Computed values

According to r²SCAN with HSE06 band edges, the V_O defect in SnNb2O6 (No. 15) (site 8f at 0.07 0.08 0.59, in the growth that favours it most) (remark: further charges may be stable) has a formation energy with Fermi level at valence band top (charge +2) of -1.48 eV and a formation energy with Fermi level at valence band top (charge +1) of 0.42 eV.

At the r²SCAN with HSE06 band edges level, La on Ba's site in BaZrO3 (R-3c) (in the growth that favours it most) (remark: further charges may be stable) shows a formation energy with Fermi level at valence band top (charge +1) of -3.77 eV.